DFT-HSE06 run on MnO (space group Pbca) finished: calculated least direct gap = 2.03 eV, density = 4.26 g/cm³, energy above competing phases = 28 meV/atom [measured: MnO (Fm-3m): density = 5.44 g/cm³ (given as specific gravity)]
DFT-HSE06 run on tetragonal AgPbOBr (space group P4/nmm) finished: calculated least direct gap = 1.19 eV
DFT-HSE06 run on rhombohedral WS2 (tungsten disulfide) (space group R-3m) finished: calculated least direct gap = 2.33 eV [measured: WS2 (P63/mmc): smallest direct gap = 1.98 eV (300 K, A exciton transition energy, exciton binding not added)]
DFT-HSE06 run on AlTeI7 (space group P-1) finished: calculated least direct gap = 2.19 eV